## ZnHfZr (I4mm, No. 107)
r2SCAN+SOC results
N(E) within ~0.2 eV of EF: 0.751 states/eV per atom
average vF: 3.726 10⁵ m/s

## ZnAuSr (Imma, No. 74)
MS-B86bl results
N(E) within ~0.2 eV of EF: 0.587 states/eV per atom

## Re3SnGe2 (P6/mmm)
optB86b-vdW results
remark: doubtful
N(E) within ~0.2 eV of EF: 0.887 states/eV per atom

## Ru5Ni (P-6m2)
DFT-HSE06 results
N(E) within ~0.2 eV of EF: 0.675 states/eV per atom
Hill shear modulus: 182.7 GPa
modulus of elasticity (Hill average): 462.5 GPa
second-order elastic constant C11: 597.5 GPa
second-order elastic constant C12: 208.5 GPa
second-order elastic constant C13: 178.9 GPa